First-principles data

(100) Ag2In3 surface in C2/m, no. 12, film thickness 4.5 Å by HSE06 (remark: doubtful: it includes the strain energy of another functional's geometry) => surface energy 0.5 J/m^2
CaTi2Ga4 in I4/mmm, no. 139 by PBEsol => formation energy per atom -0.5 eV/atom
HfSSe in P2_1/m, no. 11 by PET-OMat-S+D3(BJ) (machine-learned potential) => V/N 23 Å³/atom
Fe8NiGa3 in C2, no. 5, far configuration by optB88-vdW => density of states within about 0.4 eV of the Fermi energy 0.749 states/eV per atom, spin polarisation in the vicinity of the Fermi level -32.53 %, total spin magnetic moment of the cell 36.44 Bohr magnetons, largest on-site spin moment 2.288 Bohr magnetons
In2SiO5 in P-1, no. 2, neutral vacant oxygen site (site 9 of 10), relative to the pure elements, supercell of 32 atoms by PBEsol => energy of formation 5.0 eV
ZrTi3Fe4H4 in Fmm2 by r²SCAN => average nearest-neighbor distance 1.882 angstrom, a-axis length 5.901 angstrom, b-axis length 8.583 angstrom, c-axis length 9.238 angstrom, average nearest-neighbor distance around Ti (CN = 4) 2.157 angstrom, average nearest-neighbor distance around Zr (CN = 4) 2.210 angstrom
Ti4Zn in I4/mmm, no. 139, niobium-on-titanium substitution (next to 12 Ti), on 1 of 20 sublattice sites by r²SCAN => substitutional energy 0.1 eV
PdCuO2 in R-3m by PBEsol => V/N 11 Å³/atom